| crystal | symmetry | functional | lowest optical phonon at the zone centre (negative if imaginary) [cm⁻¹] |
|---|---|---|---|
| SrRh₂O₆ | No. 162 | MACE-MPA-0 (machine-learned potential) | 90.59 |
| LaAlOSe₂ | No. 129 | MACE-MPA-0 (machine-learned potential) | -182.5 |
| C₄H₁₂I₄N₂ | No. 2 | HSE06 | 25.47 |
| Pb₂ScTaO₆ | No. 123 | SevenNet-0+D3(BJ) (machine-learned potential) | -142.9 |
| AgCuBi | No. 139 | PET-MAD-S 1.6 (machine-learned potential) | 43.23 |
| Ta₆HfRu | No. 139 | PET-MAD-S 1.6 (machine-learned potential) | 88.06 |
| Mg₃BeN₂O | No. 123 | HISS | 187.7 |
| Ni₅PbGe | No. 123 | HSE06 | 94.16 |
| Fe₃Pt₂Ni | No. 12 | PBEsol | 75.44 |
| Tl₄IrS₄ | No. 12 | HSE06 | 16.92 |
| ordered InI₀.₅Br₀.₅ | No. 12 | PET-OMAD-S+D3(BJ) (machine-learned potential) | 18.77 |
| MgCdZn4O6 | P3 | MACE-MPA-0 (machine-learned potential) | 83.03 |